Within RPBE, BiSnSe3 in P21/m (remark: on (001)) is found to have an E_pzc from RPBE of 0.38 V and a RPBE electric double-layer capacitance of 12.6 μF/cm².